{"compound": "monoclinic BS₂", "space_group": "No. 14", "system": "(001) surface plane, terminated by BS₂ over BS₂, from the bulk band edges", "method": "r²SCAN+rVV10", "electron affinity (EA) [eV]": 3.49}
{"compound": "orthorhombic BiPS₄", "space_group": "No. 73", "system": "(101) surface plane, terminated by BiS₄ over S, from the bulk band edges", "method": "HSE06 hybrid DFT", "electron affinity (EA) [eV]": 4.24}
{"compound": "α-NaNH2", "space_group": "Fddd", "system": "(101) surface, ending in H over Na, from the bulk band edges", "method": "r2SCAN meta-GGA", "electron affinity (EA) [eV]": 1.87}
{"compound": "orthorhombic Li₃RhH₆", "space_group": "No. 62", "system": "(001) surface plane, terminated by H over Li, 2 H and Rh, from the bulk band edges", "method": "r2SCAN meta-GGA", "electron affinity (EA) [eV]": 2.99}
{"compound": "alpha-MnMoO4", "space_group": "C2/m", "system": "(001) surface, ending in 2 O over Mn, from the bulk band edges", "method": "HSE06 hybrid DFT", "electron affinity (EA) [eV]": 3.51}
{"compound": "rhombohedral GeAs₂Se₄", "space_group": "No. 166", "system": "(101̄7) surface plane, terminated by Se over GeAs₂Se₂, from the bulk band edges", "method": "HSE06 hybrid DFT", "electron affinity (EA) [eV]": 4.12}
{"compound": "monoclinic ordered ZnSnSb₀.₅As₁.₅", "space_group": "No. 5", "system": "(001) surface plane, terminated by half a plane of Sb over Zn, from the bulk band edges", "method": "HSE06 hybrid DFT", "electron affinity (EA) [eV]": 4.14}
{"compound": "triclinic MoSb₂O₆", "space_group": "No. 2", "system": "(001) surface plane, terminated by 4 O over 4 Sb, from the bulk band edges", "method": "HSE06 hybrid DFT", "electron affinity (EA) [eV]": 5.24}
{"compound": "monoclinic NaOH", "space_group": "No. 11", "system": "(111̄) surface plane, terminated by O over NaH, from the bulk band edges", "method": "HSE06 hybrid DFT", "electron affinity (EA) [eV]": -0.51}
{"compound": "triclinic Ge₂O₃F₂", "space_group": "No. 2", "system": "(011̄) surface plane, terminated by F (out of OF₂) over half a plane of Ge, OF (out of OF₂) and O, from the bulk band edges", "method": "HSE06 hybrid DFT", "electron affinity (EA) [eV]": 5.64}
{"compound": "Sr3SiO", "space_group": "Pnma", "system": "(100) surface, ending in 2 Sr over Si, from the bulk band edges", "method": "HSE06 hybrid DFT", "electron affinity (EA) [eV]": 1.05}
{"compound": "trigonal W₃Se₂S₄", "space_group": "No. 156", "system": "(0001) surface plane, terminated by Se over W, Se and S, from the bulk band edges", "method": "HSE06 hybrid DFT", "electron affinity (EA) [eV]": 3.98}
{"compound": "orthorhombic RuSi₂", "space_group": "No. 64", "system": "(001) surface plane, terminated by half a plane of Si over Ru, from the bulk band edges", "method": "HSE06 hybrid DFT", "electron affinity (EA) [eV]": 3.38}
{"compound": "trigonal ordered Cd₀.₅Zn₀.₅Se", "space_group": "No. 156", "system": "(101̄2) surface plane, terminated by half a plane of Se over Zn, from the bulk band edges", "method": "r²SCAN+rVV10", "electron affinity (EA) [eV]": 5.21}
{"compound": "stannite-type CuZn₂InS₄", "system": "(110) surface plane, terminated by CuInS₂ over S, from the bulk band edges", "method": "r2SCAN meta-GGA", "electron affinity (EA) [eV]": 4.16}
{"compound": "Na2LiBe2F7", "space_group": "P-421m", "system": "(100) surface, ending in LiF over F, from the bulk band edges", "method": "HSE06 hybrid DFT", "electron affinity (EA) [eV]": 0.76}
{"compound": "tetragonal HgBeTe₂", "space_group": "No. 122", "system": "(101) surface plane, terminated by half a plane of Te over Hg, from the bulk band edges", "method": "r²SCAN+rVV10", "electron affinity (EA) [eV]": 4.11}
{"compound": "fergusonite TbNbO₄", "system": "(111̄) surface plane, terminated by O over Tb, from the bulk band edges", "method": "HSE06 hybrid DFT", "remark": "4f levels left out", "electron affinity (EA) [eV]": 1.35}
{"compound": "wolframite InTaO₄", "system": "(111̄) surface plane, terminated by O over O and O, from the bulk band edges", "method": "r2SCAN meta-GGA", "electron affinity (EA) [eV]": 3.49}
{"compound": "trigonal SrNbVO₆", "space_group": "No. 143", "system": "(101̄0) surface plane, terminated by half a plane of SrO₂ over Nb, from the bulk band edges", "method": "r2SCAN meta-GGA", "electron affinity (EA) [eV]": 4.02}
{"compound": "monoclinic Sr₂ZnBiP", "space_group": "No. 11", "system": "(101̄) surface plane, terminated by Bi over Sr, from the bulk band edges", "method": "HSE06 hybrid DFT", "electron affinity (EA) [eV]": 2.68}
{"compound": "TbFe3(BO3)4", "space_group": "R32", "system": "(10-11) surface, ending in O over O and B, from the bulk band edges", "method": "r²SCAN+U", "remark": "4f levels left out", "electron affinity (EA) [eV]": 4.59}
{"compound": "LaAgOS", "space_group": "P4/nmm", "system": "(001) surface, ending in half a plane of Ag over S, from the bulk band edges", "method": "r2SCAN meta-GGA", "electron affinity (EA) [eV]": 3.58}
{"compound": "orthorhombic La₂HfSe₅", "space_group": "No. 62", "system": "(100) surface plane, terminated by HfSe over 2 Se, from the bulk band edges", "method": "r2SCAN meta-GGA", "electron affinity (EA) [eV]": 4.39}